1. ice VIII (H2O) (I41/amd), -0.5% biaxial strain in the (001) plane: HSE06@PBE computed band gap 7.31 eV [measured: unstrained H2O (ice, P63/mmc): optical gap 7.4 eV (ultraviolet absorption edge)]
2. Ga3P2As (Imm2), -1.2% uniaxial strain along [001]: HSE06@PBE computed band gap 1.87 eV